{"formula": "the gas-phase dissociative ionization e⁻ + HfEtCl2 → HfEtCl + Cl⁺ + 2 e⁻", "xc": "CCSD(T)//ωB97X-D3(BJ)", "remark": "not checked against measurements; the spin-orbit correction may lower a closed shell slightly too much", "0 K thermochemical limit for the reaction [eV]": 17.95}
{"formula": "product complex of the gas-phase reaction Si(CH3)3(OCH3) + Si(OH)(NH2)3 → Si(CH3)3(OSi(NH2)3) + CH3OH", "case": "singlet; second reactant: a molecular model of a silanol on nitride; surface modeled: silicon nitride", "xc": "PBE0-D3(BJ)//ωB97X-D3(BJ)", "remark": "not checked against measurements", "ΔH_298 with respect to the isolated reactants [kJ mol⁻¹]": -56.3}